First-principles data

r²SCAN predicts that BaCdOS (space group P63mc) has a magnetization M of 0.00 μB/atom.
GGA-PBE predicts that H5K2N (space group No. 2) has a magnetization M of 0.00 μB/atom.
r²SCAN predicts that GeRuY (space group No. 62) has a magnetization M of 0.00 μB/atom.
r²SCAN gives Al2LaOs (space group No. 63) a magnetization M of 0.00 μB/atom.